Simulation summary

C_Si with added H near the interface of SiO2 on the 4H polytype of SiC, (11-20) face, depth 2.3 Å in 4H-SiC, interface 1 | r2SCAN meta-GGA (remark: one site in one model; not checked against measurements) | hydrogen binding energy (positive when bound, relative to the free atom) for a charge-conserving reaction at q = 0 2.03 eV | H removal energy referenced to the free atom at EF = (Ec + Ev)/2 of 4H-SiC (positive if bound) 2.03 eV | binding energy with respect to free atomic hydrogen for a Fermi level at the 4H-SiC conduction-band edge (positive means favourable) 2.27 eV
an As vacancy with added H near the interface of pseudomorphic In0.5Ga0.5As on InP(001), 0.8 Å into the In0.5Ga0.5As from interface 1 | r2SCAN meta-GGA (remark: one site in one model; its depth differs with its charge; not checked against measurements) | hydrogen binding energy (positive when bound, relative to the free atom) for a charge-conserving reaction at q = +2 3.00 eV
O vacancy with added H near the amorphous HfO2/amorphous Al2O3 interface, 0.1 angstroms inside the Al2O3 (amorphous) from interface 1 | HSE06 hybrid DFT (remark: one site in one model; the defect moves or rebonds away from this site; a lower structure may be missing; the passivant doesn't stay bonded at the defect; its depth differs with its charge; not checked against measurements) | binding energy of H relative to a free H atom (positive if bound), Fermi level at midgap of amorphous HfO2 2.48 eV
N vacancy with added H near the Al2O3/GaN(0001) interface, interface 2 (Al2O3 on N-polar GaN(000-1)), 0.9 Å into the GaN | HSE06 hybrid DFT (remark: one site in one model; includes a wider rearrangement of the stack; the passivant doesn't stay bonded at the defect; an unsure charge correction; not checked against measurements) | energy released on binding a free H atom with the Fermi level in the middle of the GaN band gap 2.31 eV